DFT results

Crystal, Space group, System, Method, Ionization potential (IP) [eV]
ordered GaP0.4As0.6, "R3m, no. 160", "(11-20) slab, 8.0 Å film", DFT (PBE), 5.11